DFT results

Task: estimate the LDA result for ZrTiS4 in P-1, no. 2.
Answer: TiS2–ZrS2 mixing energy (P21/c endmembers as reference) 15.13 meV atom⁻¹